{"compound": "Ga2Al3P2As3", "space_group": "Imm2", "method": "HSEsol", "calculated smallest direct gap [eV]": 2.044}
{"compound": "monoclinic InSe", "space_group": "C2/m", "system": "sheet, 1 layer", "method": "PBE+D3(BJ)", "calculated smallest direct gap [eV]": 1.976, "lab value": "bulk InSe (rhombohedral, R3m): smallest direct gap 1.35 eV"}
{"compound": "wurtzite mercuric sulfide", "method": "HSE06 hybrid DFT", "calculated smallest direct gap [eV]": 0.287, "lab value": "HgS (P3121): band gap 2.0 eV (red form)"}
{"compound": "AsGa₃PSb", "space_group": "No. 44", "method": "HSE06@PBE", "calculated smallest direct gap [eV]": 0.766}
{"compound": "KCl", "system": "(110) film, about 11 Å thick, with Rb for the outermost K", "method": "revPBE", "remark": "doubtful", "calculated smallest direct gap [eV]": 4.780}
{"compound": "Li2TaNbN4", "space_group": "C2/m", "system": "(010) surface, 7.6 Å film", "method": "PBE0@PBE", "calculated smallest direct gap [eV]": 2.443}
{"compound": "O₄SiSn(0 1 0) slab", "space_group": "No. 65", "system": "thickness t = 12.9 Å", "method": "PBE0@PBE", "calculated smallest direct gap [eV]": 4.219}
{"compound": "InAlPAs", "space_group": "R3m", "method": "HSE06 hybrid DFT", "calculated smallest direct gap [eV]": 1.387}